Calculated properties

Task: estimate the SG4 result for AlIn4N2As3 [P1].
Answer: density of states within about 0.4 eV of the Fermi energy 0.126 states/eV per atom

Q: What does HSE06 give for a Pt_Pd center (site 2 of 5) in In3Pd12Hf [P4/mmm] (1-in-24 replacement)?
A: The density of states within about 0.4 eV of the Fermi energy is 0.400 states/eV per atom.

Task: estimate the MS0 result for a Sb_Ni center in Ni2HfSi2 [I4/mmm] (1-in-10 replacement).
Answer: density of states within about 0.4 eV of the Fermi energy 0.367 states/eV per atom

Task: estimate the r2SCAN+SOC result for a neutral Cu-on-Ti antisite in TiPtAuCu [I-4m2] (32-atom cell).
Answer: density of states within about 0.4 eV of the Fermi energy 0.502 states/eV per atom

Q: What does PBEsol give for a S_O center in anti-CdI2-type Ti2O (1-in-9 replacement)?
A: The density of states within about 0.4 eV of the Fermi energy is 0.483 states/eV per atom.

Task: estimate the HSE06 result for Pt9RuMg2 [P4/mmm].
Answer: density of states within about 0.4 eV of the Fermi energy 0.612 states/eV per atom

Q: What does PBEsol give for a Sc_Hf× center in Hf2Sc2N3 [P-1] (28-atom supercell)?
A: The density of states within about 0.4 eV of the Fermi energy is 0.315 states/eV per atom.

Task: estimate the HSE06 result for an Al_La× center (site 1 of 4) in Sn2AlLa9 [P4/mmm] (24-atom supercell).
Answer: density of states within about 0.4 eV of the Fermi energy 0.910 states/eV per atom

Q: What does HISS give for a Lu_Sc center (site 1 of 3) in Sc5SiS5 [C2/m] (1-in-20 replacement)?
A: The density of states within about 0.4 eV of the Fermi energy is 0.177 states/eV per atom.

Task: estimate the HSE06 result for a neutral Au-on-Ga antisite in Y4AuGaO [P21/m] (28-atom cell).
Answer: density of states within about 0.4 eV of the Fermi energy 0.387 states/eV per atom

Q: What does r²SCAN give for CaCu4In [F-43m]?
A: The density of states within about 0.4 eV of the Fermi energy is 0.415 states/eV per atom.

Task: estimate the AM05 result for AlB2-type TaB2 [P6/mmm].
Answer: density of states within about 0.4 eV of the Fermi energy 0.323 states/eV per atom

Task: estimate the HSE06 result for an Al_Pt center in fluorite-type Sn2Pt [Fm-3m] (1-in-8 replacement) (remark: doubtful).
Answer: density of states within about 0.4 eV of the Fermi energy 0.316 states/eV per atom

Q: What does MS-PBEl give for Pd4Se2Te5S [P1]?
A: The density of states within about 0.4 eV of the Fermi energy is 0.589 states/eV per atom.

Q: What does AM05 give for a Bi_Sn center in Sn3LaBa4O12 [Im-3m] (1-in-6 replacement)?
A: The density of states within about 0.4 eV of the Fermi energy is 0.486 states/eV per atom.

Q: What does PBEsol give for a V_As× center in ordered AlP0.5As0.5 [R-3m] (32-atom supercell)?
A: The density of states within about 0.4 eV of the Fermi energy is 0.244 states/eV per atom.